DFT results

CO⁺ + Pd(CO)3 + 2e⁻ fragmentation channel of gas-phase Pd(CO)4 under electron impact / PBE0-D3(BJ)//ωB97X-D3(BJ) (remark: not checked against measurements) / thermochemical threshold at 0 K: 14.45 eV
electron-impact fragmentation of AlHF gas into the cation AlF⁺ and the atomic anion H⁻ / r2SCAN-D4//ωB97X-D3(BJ) (remark: not checked against measurements) / thermochemical threshold at 0 K: 10.37 eV
electron-impact fragmentation of CF3CHO gas into the cation CF2CHO⁺ and the atomic anion F⁻, parent molecule: trifluoroacetaldehyde / PBE0-D3(BJ)//ωB97X-D3(BJ) (remark: not checked against measurements) / thermochemical threshold at 0 K: 10.75 eV
gas-phase dissociative ionization e⁻ + PH2Me → PH2⁺ + CH3 + 2 e⁻ / PBE0-D3(BJ)//ωB97X-D3(BJ) (remark: not checked against measurements) / thermochemical threshold at 0 K: 12.95 eV
gas-phase electron-impact dissociative ionization e + ReOBr → ReBr⁺ + O + 2e / r2SCAN-D4//ωB97X-D3(BJ) (remark: not checked against measurements; includes a large, rough spin-orbit shift) / thermochemical threshold at 0 K: 14.60 eV
the gas-phase dissociative ionization e⁻ + SrBr2 → SrBr + Br⁺ + 2 e⁻ / B2GP-PLYP-D3(BJ)//ωB97X-D3(BJ) (remark: not checked against measurements) / thermochemical threshold at 0 K: 15.89 eV
the gas-phase ion-pair formation e⁻ + Si(NMe2)(OEt) → Si(OEt)⁺ + NMe2⁻ + e⁻ / B2GP-PLYP-D3(BJ)//ωB97X-D3(BJ) (remark: not checked against measurements) / thermochemical threshold at 0 K: 9.52 eV
gas-phase dissociative electron attachment e⁻ + GaMe(vinyl) → GaMe + C2H3⁻ / PBE0-D3(BJ)//ωB97X-D3(BJ) (remark: not checked against measurements) / thermochemical threshold at 0 K: 1.26 eV
gas-phase dissociative electron attachment e⁻ + RhMe3 → RhMe2⁻ + CH3 / PBE0-D3(BJ)//ωB97X-D3(BJ) (remark: not checked against measurements) / thermochemical threshold at 0 K: 1.56 eV
gas-phase electron-impact dissociative ionization SnFBr3 + e⁻ → Br⁺ + SnFBr2 + 2e⁻ / B2GP-PLYP-D3(BJ)//ωB97X-D3(BJ) (remark: not checked against measurements) / thermochemical threshold at 0 K: 14.64 eV
gas-phase electron-impact dissociative ionization e + BH2(NH3) → BH(NH3)⁺ + H + 2e / ωB97M-V//ωB97X-D3(BJ) (remark: not checked against measurements) / thermochemical threshold at 0 K: 10.33 eV
gas-phase dissociative ionization e⁻ + BMe3 → BMe2 + CH3⁺ + 2 e⁻ / r2SCAN-D4//ωB97X-D3(BJ) (remark: not checked against measurements) / thermochemical threshold at 0 K: 14.23 eV
dissociative electron attachment to gas-phase AlF(NH2)2 producing AlF(NH2)⁻ and NH2 / PBE0-D3(BJ)//ωB97X-D3(BJ) (remark: not checked against measurements) / thermochemical threshold at 0 K: 3.04 eV
gas-phase ion-pair formation e⁻ + Ir(acac)(C4H6) → Ir(acac)⁻ + 1,3-C4H6⁺ + e⁻, acac: acetylacetonato, ligand: butadiene / r2SCAN-D4//ωB97X-D3(BJ) (remark: not checked against measurements; a ground state's spin is unsure) / thermochemical threshold at 0 K: 12.13 eV
the gas-phase dissociative ionization e⁻ + SiFCl → SiF⁺ + Cl + 2 e⁻ / r2SCAN-D4//ωB97X-D3(BJ) (remark: not checked against measurements) / thermochemical threshold at 0 K: 12.22 eV
gas-phase ion-pair formation e⁻ + ZnEtBr → ZnEt⁺ + Br⁻ + e⁻ / CCSD(T)//ωB97X-D3(BJ) (remark: not checked against measurements) / thermochemical threshold at 0 K: 7.84 eV
dissociative electron attachment to gas-phase CuCl(C2H4) giving Cu(C2H4)⁻ (a weakly bound complex of fragments) + Cl / B2GP-PLYP-D3(BJ)//ωB97X-D3(BJ) (remark: not checked against measurements) / thermochemical threshold at 0 K: 4.23 eV
the gas-phase dissociative ionization e⁻ + [InF3]2 → InF3⁺ + InF3 + 2 e⁻ / B2GP-PLYP-D3(BJ)//ωB97X-D3(BJ) (remark: not checked against measurements) / thermochemical threshold at 0 K: 15.30 eV
gas-phase ion-pair formation e⁻ + InMe2(NMe2) → InMe2⁺ + NMe2⁻ + e⁻ / r2SCAN-D4//ωB97X-D3(BJ) (remark: not checked against measurements) / thermochemical threshold at 0 K: 7.92 eV
gas-phase dissociative electron attachment e⁻ + PGMEA → CH3OCH2C(CH3)OC(O)CH3 + H⁻, parent molecule: 1-methoxy-2-propyl acetate / PBE0-D3(BJ)//ωB97X-D3(BJ) (remark: not checked against measurements) / thermochemical threshold at 0 K: 3.38 eV
HfCl3 + I⁻ channel of DEA to gaseous HfCl3I / CCSD(T)//ωB97X-D3(BJ) (remark: not checked against measurements) / thermochemical threshold at 0 K: 0.71 eV
the gas-phase dissociative electron attachment e⁻ + RhOBr2 → RhOBr + Br⁻ / B2GP-PLYP-D3(BJ)//ωB97X-D3(BJ) (remark: not checked against measurements) / thermochemical threshold at 0 K: -0.64 eV
gas-phase dissociative ionization e⁻ + Mo(cod)(CO) → Mo(CO) + cod⁺ + 2 e⁻, cod: 1,5-cyclooctadiene / ωB97M-V//ωB97X-D3(BJ) (remark: not checked against measurements; the double hybrid and the other functionals disagree) / thermochemical threshold at 0 K: 11.21 eV
dissociative ionization of gaseous ScS by electron impact to form Sc⁺ + S + 2 e⁻ / B2GP-PLYP-D3(BJ)//ωB97X-D3(BJ) (remark: not checked against measurements) / thermochemical threshold at 0 K: 11.31 eV
the gas-phase dissociative ionization e⁻ + SnF4(OMe2) → SnF4 + Me2O⁺ + 2 e⁻ / PBE0-D3(BJ)//ωB97X-D3(BJ) (remark: not checked against measurements) / thermochemical threshold at 0 K: 10.42 eV
gas-phase dissociative ionization e⁻ + B(OMe)3 → B(OMe)2 + OCH3⁺ (rearranged) + 2 e⁻ / ωB97M-V//ωB97X-D3(BJ) (remark: not checked against measurements) / thermochemical threshold at 0 K: 12.96 eV
gas-phase dissociative ionization e⁻ + YCl3(NCMe) → YCl2(NCMe)⁺ + Cl + 2 e⁻, NCMe: acetonitrile / PBE0-D3(BJ)//ωB97X-D3(BJ) (remark: not checked against measurements) / thermochemical threshold at 0 K: 10.78 eV
electron-impact fragmentation of MoSCl gas into the cation MoS⁺ and the atomic anion Cl⁻ / B2GP-PLYP-D3(BJ)//ωB97X-D3(BJ) (remark: not checked against measurements; spin-contaminated) / thermochemical threshold at 0 K: 8.38 eV
gas-phase dissociative electron attachment e⁻ + Hf(NMe2)(OH) → Hf(NMe2) + OH⁻ / B2GP-PLYP-D3(BJ)//ωB97X-D3(BJ) (remark: not checked against measurements) / thermochemical threshold at 0 K: 3.95 eV
gas-phase electron-impact dissociative ionization e + CrOBr3 → CrOBr2⁺ + Br + 2e / B2GP-PLYP-D3(BJ)//ωB97X-D3(BJ) (remark: not checked against measurements; spin-contaminated) / thermochemical threshold at 0 K: 12.08 eV
gas-phase ion-pair formation e⁻ + RhMe2 → RhMe⁺ + CH3⁻ + e⁻ / PBE0-D3(BJ)//ωB97X-D3(BJ) (remark: not checked against measurements) / thermochemical threshold at 0 K: 10.29 eV
the gas-phase dissociative ionization e⁻ + SiH2FI → SiHFI⁺ + H + 2 e⁻ / r2SCAN-D4//ωB97X-D3(BJ) (remark: not checked against measurements) / thermochemical threshold at 0 K: 11.53 eV